First-principles data

Ta2FeCo3Al2 (Pn-3m) | r2SCAN | net magnetization 0.38 μB/atom
In3Pd2Tm3 (P-62m) | r2SCAN (remark: 4f moments left out) | net magnetization 0.00 μB/atom
ScLuRb2O4 (Pmma) | r²SCAN+rVV10 | net magnetization 0.00 μB/atom
RhSbSe (P213) | r²SCAN+rVV10 | net magnetization 0.00 μB/atom